Calculations on AuCoSe₂ [P6₃/mmc, no. 194] with r2SCAN meta-GGA yield a cell volume per atom of 20 Å³/atom. Calculations on Ge₃Sn₃C₂ [R3m, no. 160] with DFT-LDA yield a cell volume per atom of 19 Å³/atom.